Computed values

Si3CGe2 (I-4m2), (100) surface, 5.4 Å film | GGA-PBEsol | surface energy σ 1.09 J/m^2
orthorhombic TiRuO4 (Cmmm, No. 65), (010) slab, 9.9 Å film | r2SCAN meta-GGA | surface energy σ 0.75 J/m^2
ZrO2 (P42/nmc), (100) surface, 5.4 Å film | GGA-PBEsol | surface energy σ 1.77 J/m^2; vs measured: ZrO2 (tetragonal, P42/nmc): mean surface energy 0.9 J/m² (nanostructure, surface enthalpy, nanocrystalline samples, area from XRD crystallite size, oxide melt solution calorimetry)
CdSe (P63/mmc), (11-20) surface, 8.1 Å film | GGA-PBE | surface energy σ 0.08 J/m^2